Calculated properties

Q: What does PBEsol give for KLuTi2O6 (space group Amm2, #38) (remark: doubtful: it includes the strain energy of another functional's geometry)?
A: The heat of formation is -3.0 eV/atom.

Task: estimate the WC result for ordered HgS0.5Se0.5 (space group P3m1, #156).
Answer: heat of formation -0.3 eV/atom

Q: What does LDA give for In6P5As (space group Cm, #8) (remark: doubtful: it includes the strain energy of another functional's geometry)?
A: The heat of formation is -0.1 eV/atom.

Q: What does MS2 give for InAl2BSb4 (space group P3m1, #156) (remark: doubtful: it includes the strain energy of another functional's geometry)?
A: The heat of formation is 0.2 eV/atom.

Task: estimate the r2SCAN result for CoNi3Sn4 (space group P2/m, #10) (remark: doubtful: it includes the strain energy of another functional's geometry).
Answer: heat of formation -0.1 eV/atom

Task: estimate the SevenNet-0 (machine-learned potential) result for elpasolite Cs2LiLaCl6 (space group Fm-3m).
Answer: heat of formation -2.2 eV/atom

Q: What does SevenNet-0 (machine-learned potential) give for HfZr2TiO8 (space group Pmm2, #25)?
A: The heat of formation is -3.3 eV/atom.

Q: What does LDA give for AuMg4As3 (space group P-6m2) (remark: doubtful: it includes the strain energy of another functional's geometry)?
A: The heat of formation is -0.3 eV/atom.